zirconia (ZrO2) [Pbcn], (111) slab, on: cation | DFT (r2SCAN) | adsorption energy E_ads of NH3 on a surface metal or metalloid cation: -1.59 eV